First-principles data

[r2SCAN] amorphous indium gallium zinc oxide with an atomic ratio of In:Ga:Zn = 3:1:2, O atom (bonded to 3 In; 3.27 Å from the defect) at an O vacancy holding one H (charge -1; as H on metal; the missing O was bonded to 3 In and 1 Zn; nearest metals In at 1.7 Å, In at 2.1 Å, In at 2.5 Å, In at 2.7 Å and Zn at 3.7 Å) (remark: such values missed their lab check; a learned potential made the glass; it may ionize in a larger cell; metals trap two of the electrons, and in HSE06 such forms are almost never as stable as charge +1): NQCC C_Q for ¹⁷O = 4.26 MHz, EFG asymmetry parameter η = 0.72
[HSE06 on r2SCAN geometries] amorphous indium gallium zinc oxide with an atomic ratio of In:Ga:Zn = 4:1:1, O atom (bonded to 4 In; 2.38 Å from the defect) at an O vacancy (charge +2; the missing O was bonded to 4 In; nearest metals In at 2.2 Å, In at 2.2 Å, In at 2.7 Å, In at 3.4 Å and In at 3.7 Å) (remark: such values missed their lab check; a learned potential made the glass; includes a lasting rearrangement of the glass): NQCC C_Q for ¹⁷O = -3.18 MHz
[LAK on r2SCAN geometries] amorphous InGaZnO4 (cooled at 270 K/ps), O atom (bonded to 2 Ga and 1 Zn; 3.10 Å from the defect) at interstitial H (charge +1; as a hydroxyl; nearest metals Ga at 2.3 Å, Zn at 2.5 Å, Zn at 2.7 Å, In at 2.8 Å and In at 3.5 Å) (remark: such values missed their lab check; a learned potential made the glass; includes a lasting rearrangement of the glass): NQCC C_Q for ¹⁷O = 4.78 MHz
[r2SCAN] amorphous indium gallium oxide with an atomic In:Ga ratio of 3:1, O atom (bonded to 2 In and 1 Ga at 1.84 to 2.15 Å) (the lower in coupling of 2 such), quenched sample no. 3, free of defects (remark: such values missed their lab check; a learned potential made the glass): NQCC C_Q for ¹⁷O = 3.26 MHz, EFG asymmetry parameter η = 0.51
[r2SCAN] amorphous indium gallium zinc oxide with an atomic ratio of In:Ga:Zn = 5:1:6, O atom (bonded to 2 In, 1 Ga and 1 Zn; 3.23 Å from the defect) at an O vacancy (charge +2; the missing O was bonded to 2 In and 2 Zn; nearest metals Zn at 1.9 Å, In at 2.2 Å, In at 2.3 Å, Zn at 2.6 Å and Ga at 3.2 Å) (remark: such values missed their lab check; a learned potential made the glass): NQCC C_Q for ¹⁷O = 2.77 MHz, EFG asymmetry parameter η = 0.84
[r2SCAN with semicore states] amorphous indium gallium zinc oxide with an atomic ratio of In:Ga:Zn = 2:1:1, O atom (bonded to 1 In, 1 Ga and 1 Zn at 1.82 to 2.18 Å), quenched sample no. 3, free of defects (remark: such values missed their lab check; a learned potential made the glass; the sign means little, as η is near 1): NQCC C_Q for ¹⁷O = -3.56 MHz
[LAK on r2SCAN geometries] amorphous In-Ga-Zn oxide (In:Ga:Zn = 1:3:6), O atom (bonded to 1 Ga and 2 Zn; 3.16 Å from the defect) at an O vacancy (charge +2; the missing O was bonded to 1 In and 2 Zn; nearest metals In at 2.3 Å, Zn at 2.6 Å, Zn at 2.9 Å, Zn at 2.9 Å and Zn at 3.1 Å) (remark: such values missed their lab check; a learned potential made the glass): NQCC C_Q for ¹⁷O = 5.86 MHz
[r2SCAN] amorphous indium gallium zinc oxide with an atomic ratio of In:Ga:Zn = 4:2:3, O atom (bonded to 1 In and 2 Ga; to 2 In and 2 Ga without the defect; 3.33 Å from the defect) at an O vacancy (charge +2; the missing O was bonded to 2 In and 1 Ga; nearest metals In at 2.3 Å, In at 2.3 Å, Ga at 2.4 Å, Zn at 2.6 Å and Zn at 3.4 Å) (remark: such values missed their lab check; a learned potential made the glass): NQCC C_Q for ¹⁷O = 6.01 MHz, EFG asymmetry parameter η = 0.19
[HSE06 on r2SCAN geometries] amorphous indium gallium zinc oxide with an atomic ratio of In:Ga:Zn = 1:1:2, O atom (bonded to 2 In, 1 Ga and 1 Zn; 3.10 Å from the defect) at interstitial H (charge +1; as a hydroxyl; nearest metals In at 2.5 Å, Zn at 2.5 Å, In at 2.7 Å, In at 2.7 Å and Zn at 2.7 Å) (remark: such values missed their lab check; a learned potential made the glass): NQCC C_Q for ¹⁷O = 3.31 MHz
[HSE06 on r2SCAN geometries] amorphous In-Ga-Zn oxide (In:Ga:Zn = 1:2:1), O atom (bonded to 2 In and 1 Ga; 2.89 Å from the defect) at an O vacancy holding one H (charge +1; as H on metal; the missing O was bonded to 1 In, 1 Ga and 1 Zn; nearest metals Ga at 1.7 Å, Zn at 1.9 Å, In at 2.9 Å, Zn at 3.5 Å and Ga at 3.5 Å) (remark: such values missed their lab check; a learned potential made the glass; includes a lasting rearrangement of the glass): NQCC C_Q for ¹⁷O = 4.89 MHz
[LAK on r2SCAN geometries] amorphous-phase Ga2O3, O atom (bonded to 4 Ga; 3.18 Å from the defect) at interstitial H (charge +1; as a hydroxyl; nearest metals Ga at 2.4 Å, Ga at 2.5 Å, Ga at 2.6 Å, Ga at 2.6 Å and Ga at 2.7 Å) (remark: such values missed their lab check; a learned potential made the glass): NQCC C_Q for ¹⁷O = 4.20 MHz
[LAK on r2SCAN geometries] amorphous gallium zinc oxide with an atomic Ga:Zn ratio of 1:5, O atom (bonded to 3 Zn; 2.86 Å from the defect) at an O vacancy holding one H (charge +1; as H on metal; the missing O was bonded to 4 Zn; nearest metals Zn at 1.7 Å, Zn at 2.1 Å, Zn at 2.8 Å, Zn at 3.2 Å and Zn at 3.6 Å) (remark: such values missed their lab check; a learned potential made the glass; includes a lasting rearrangement of the glass): NQCC C_Q for ¹⁷O = 4.36 MHz
[HSE06 on r2SCAN geometries] amorphous indium gallium zinc oxide with an atomic ratio of In:Ga:Zn = 3:1:1, O atom (bonded to 3 In and 1 Ga; 3.31 Å from the defect) at an O vacancy (charge 0; the missing O was bonded to 2 In and 2 Zn; nearest metals In at 1.8 Å, Zn at 2.0 Å, Zn at 2.1 Å, In at 2.4 Å and Zn at 3.2 Å) (remark: such values missed their lab check; a learned potential made the glass): NQCC C_Q for ¹⁷O = -1.32 MHz
[HSE06 on r2SCAN geometries] amorphous In-Zn oxide (In:Zn = 5:1), O atom (bonded to 1 In and 2 Zn; 3.09 Å from the defect) at an O vacancy holding one H (charge +1; as H on metal; the missing O was bonded to 1 In and 2 Zn; nearest metals In at 1.8 Å, Zn at 2.1 Å, Zn at 2.7 Å, In at 3.6 Å and In at 3.6 Å) (remark: such values missed their lab check; a learned potential made the glass): NQCC C_Q for ¹⁷O = 3.56 MHz
[r2SCAN] amorphous indium zinc oxide with an atomic In:Zn ratio of 2:1, O atom (bonded to 4 In; 3.74 Å from the defect) at an O vacancy (charge 0; the missing O was bonded to 3 In; nearest metals In at 1.4 Å, In at 2.1 Å, In at 2.4 Å, In at 3.3 Å and In at 3.3 Å) (remark: such values missed their lab check; a learned potential made the glass): NQCC C_Q for ¹⁷O = -2.00 MHz, EFG asymmetry parameter η = 0.66
[HSE06 on r2SCAN geometries] amorphous indium gallium zinc oxide with an atomic ratio of In:Ga:Zn = 2:2:1, O atom (bonded to 2 In and 2 Zn; 2.95 Å from the defect) at interstitial H (charge +1; as a hydroxyl; nearest metals Zn at 2.5 Å, Zn at 2.6 Å, Ga at 2.7 Å, In at 2.7 Å and In at 2.9 Å) (remark: such values missed their lab check; a learned potential made the glass): NQCC C_Q for ¹⁷O = -2.96 MHz
[HSE06 on r2SCAN geometries] amorphous indium gallium zinc oxide with an atomic ratio of In:Ga:Zn = 2:1:3, O atom (bonded to 2 In and 1 Zn; to 3 In and 1 Zn without the defect; 3.72 Å from the defect) at interstitial H (charge -1; as a hydroxyl; nearest metals Zn at 2.4 Å, Zn at 2.6 Å, In at 2.7 Å, In at 2.7 Å and Zn at 2.8 Å) (remark: such values missed their lab check; a learned potential made the glass; it may ionize in a larger cell; metals trap two of the electrons, and in HSE06 such forms are almost never as stable as charge +1; includes a lasting rearrangement of the glass): NQCC C_Q for ¹⁷O = 4.21 MHz
[HSE06 on r2SCAN geometries] amorphous In2O3, O atom (bonded to 4 In; 2.60 Å from the defect) at interstitial H (charge -1; as H on metal; nearest metals In at 1.8 Å, In at 1.9 Å, In at 3.2 Å, In at 3.3 Å and In at 3.4 Å) (remark: such values missed their lab check; a learned potential made the glass; usually not the lowest form at this charge; includes a lasting rearrangement of the glass; the sign means little, as η is near 1): NQCC C_Q for ¹⁷O = 1.46 MHz
[LAK on r2SCAN geometries] amorphous indium zinc oxide with an atomic In:Zn ratio of 1:2, O atom (bonded to 1 In and 3 Zn at 1.91 to 2.12 Å), quenched sample no. 2, free of defects (remark: such values missed their lab check; a learned potential made the glass): NQCC C_Q for ¹⁷O = 2.11 MHz
[r2SCAN] amorphous indium zinc oxide with an atomic In:Zn ratio of 1:3, O atom (bonded to 1 In and 3 Zn; to 4 Zn without the defect; 3.73 Å from the defect) at an O vacancy (charge 0; the missing O was bonded to 1 In and 3 Zn; nearest metals Zn at 1.4 Å, Zn at 1.8 Å, In at 2.0 Å, Zn at 2.5 Å and Zn at 3.1 Å) (remark: such values missed their lab check; a learned potential made the glass; the structure isn't a minimum in HSE06): NQCC C_Q for ¹⁷O = 3.48 MHz, EFG asymmetry parameter η = 0.27
[HSE06 on r2SCAN geometries] amorphous gallium zinc oxide with an atomic Ga:Zn ratio of 2:1, O atom (neighbours Ga at 1.86 Å (which has 4 O), Zn at 1.95 Å (5 O), Ga at 2.03 Å (4 O), Ga at 2.09 Å (5 O); 3.92 Å from the defect) at an O vacancy holding two H (charge 0; as two H on metals; the missing O was bonded to 3 Ga; nearest metals Ga at 1.9 Å, Ga at 2.0 Å, Ga at 2.4 Å, Ga at 3.3 Å and Ga at 3.4 Å) (remark: such values missed their lab check; a learned potential made the glass; the sign means little, as η is near 1): NQCC C_Q for ¹⁷O = -2.30 MHz, EFG asymmetry parameter η = 0.92
[r2SCAN] amorphous indium gallium zinc oxide with an atomic ratio of In:Ga:Zn = 1:3:2, O atom (bonded to 2 Ga and 1 Zn; 3.11 Å from the defect) at an O vacancy holding one H (charge -1; as H on metal; the missing O was bonded to 1 Ga and 3 Zn; nearest metals Ga at 1.6 Å, Zn at 1.6 Å, Ga at 2.0 Å, Ga at 3.2 Å and Ga at 3.3 Å) (remark: such values missed their lab check; a learned potential made the glass; it may ionize in a larger cell; metals trap two of the electrons, and in HSE06 such forms are almost never as stable as charge +1): NQCC C_Q for ¹⁷O = -3.57 MHz, EFG asymmetry parameter η = 0.57
[r2SCAN with semicore states] amorphous indium gallium zinc oxide with an atomic ratio of In:Ga:Zn = 1:1:4, O atom (bonded to 1 In and 3 Zn at 1.89 to 2.38 Å), quenched sample no. 1, free of defects (remark: such values missed their lab check; a learned potential made the glass): NQCC C_Q for ¹⁷O = 2.47 MHz
[HSE06 on r2SCAN geometries] amorphous gallium zinc oxide with an atomic Ga:Zn ratio of 1:2, O atom (bonded to 1 Ga and 3 Zn; 2.93 Å from the defect) at interstitial H (charge -1; as a hydroxyl; nearest metals Zn at 2.4 Å, Ga at 2.5 Å, Zn at 2.5 Å, Zn at 2.5 Å and Ga at 3.0 Å) (remark: such values missed their lab check; a learned potential made the glass; metals trap two of the electrons, and in HSE06 such forms are almost never as stable as charge +1): NQCC C_Q for ¹⁷O = 2.27 MHz
[HSE06 on r2SCAN geometries] amorphous indium gallium zinc oxide with an atomic ratio of In:Ga:Zn = 1:4:1, O atom (bonded to 1 In and 2 Ga; 2.79 Å from the defect) at interstitial H (charge -1; as H on metal; nearest metals In at 1.9 Å, In at 2.0 Å, Zn at 2.8 Å, In at 2.9 Å and Ga at 3.2 Å) (remark: such values missed their lab check; a learned potential made the glass; usually not the lowest form at this charge): NQCC C_Q for ¹⁷O = 4.84 MHz
[r2SCAN] amorphous In-Zn oxide (In:Zn = 1:1), O atom (bonded to 2 In and 2 Zn; 3.63 Å from the defect) at an O vacancy (charge 0; the missing O was bonded to 1 In and 3 Zn; nearest metals Zn at 1.4 Å, Zn at 1.8 Å, Zn at 1.9 Å, In at 2.3 Å and Zn at 3.0 Å) (remark: such values missed their lab check; a learned potential made the glass): NQCC C_Q for ¹⁷O = 2.31 MHz, EFG asymmetry parameter η = 0.65
[LAK on r2SCAN geometries] amorphous indium gallium zinc oxide with an atomic ratio of In:Ga:Zn = 2:1:2, O atom (bonded to 2 In, 1 Ga and 1 Zn; 2.44 Å from the defect) at an O vacancy (charge 0; the missing O was bonded to 2 Ga and 1 Zn; nearest metals Ga at 1.4 Å, Ga at 1.7 Å, Zn at 2.0 Å, Zn at 3.0 Å and In at 3.2 Å) (remark: such values missed their lab check; a learned potential made the glass): NQCC C_Q for ¹⁷O = -3.65 MHz